With r2SCAN, we obtain for NbMoB3 (Cmcm) a modulus of elasticity in shear of 217 GPa and an E-modulus of 527 GPa.

Calculations on Nd5Mg (R32) with r²SCAN+rVV10 yield a modulus of elasticity in shear of 18 GPa and an E-modulus of 46 GPa.

With r2SCAN, we obtain for Sr4SbAsO (P4/nmm) a modulus of elasticity in shear of 31 GPa and an E-modulus of 77 GPa.

Calculations on BaY2S4 (Pnma) with r2SCAN yield a modulus of elasticity in shear of 35 GPa and an E-modulus of 88 GPa.

With r2SCAN, we obtain for Mn3Fe2 (R-3m) a modulus of elasticity in shear of 55 GPa and an E-modulus of 139 GPa.

With r2SCAN, we obtain for ordered Mg0.75Zn0.25Te (I-42m) a modulus of elasticity in shear of 16 GPa and an E-modulus of 41 GPa.

With r2SCAN, we obtain for Ba3Si2B6O16 (P-1) a modulus of elasticity in shear of 51 GPa and an E-modulus of 127 GPa.

Calculations on B20 PdAl with r2SCAN yield a modulus of elasticity in shear of 74 GPa and an E-modulus of 193 GPa.

Calculations on InRhF6 (R-3) with r²SCAN+U yield a modulus of elasticity in shear of 28 GPa and an E-modulus of 68 GPa.

With r²SCAN+rVV10, we obtain for Au4HgIn3 (Pmm2) a modulus of elasticity in shear of 14 GPa and an E-modulus of 39 GPa.

With r²SCAN+rVV10, we obtain for LiHf3Se6 (P-31m) a modulus of elasticity in shear of 29 GPa and an E-modulus of 71 GPa.

Calculations on LiMgInO3 (Imm2) with r2SCAN yield a modulus of elasticity in shear of 88 GPa and an E-modulus of 218 GPa.

With r²SCAN+rVV10, we obtain for MgSb2Se4 (R-3m) a modulus of elasticity in shear of 22 GPa and an E-modulus of 56 GPa.

With r2SCAN, we obtain for CaMgPt (Pnma) a modulus of elasticity in shear of 30 GPa and an E-modulus of 80 GPa.

With r2SCAN, we obtain for LaSc2S4 (Cmcm) a modulus of elasticity in shear of 46 GPa and an E-modulus of 117 GPa.

Calculations on Ga2Si2O7 (C2/c) with r²SCAN+rVV10 yield a modulus of elasticity in shear of 72 GPa and an E-modulus of 183 GPa.